Simulation summary

crystal; space group; system; theory; calculated E_g [eV]
Cd2Zn3Se2Te3; Cm; -; GGA-PBEsol; 0.81
NbRh2Al3 (110) surface; P4/mmm; 4.2 Å thin film; HSE; 0.00
Ru3Co2Ni2 (010) surface; Cm; 5.1 Å thin film; BEEF-vdW; 0.00
CoWP2; P63/mmc; -; GGA-PBEsol; 0.00
lead pyrotantalate (Pb2Ta2O7); C2/m; -; SCAN; 3.34
Ba3FeC4; P-1; -; HSE12; 0.00
InGeTe3; P-31m; two-dimensional (2D) nanosheet, 2 layers thick; HSE12; 1.57
YIr2O6; -; (11-20) film, about 10 Å thick (on the ordered crystal's own axes), with C for the outermost O; MS-B86bl; 0.00